Simulation summary

1. InAlBN3 in No. 8: PET-OMAD-S+D3(BJ) (machine-learned potential) cell volume per atom 9.9 Å³ per atom
2. MgCd2ZnS4 in No. 6, +1.2% biaxial strain parallel to (001): DFT-PBEsol (remark: without LO-TO splitting) ω_max(Γ) 327 cm-1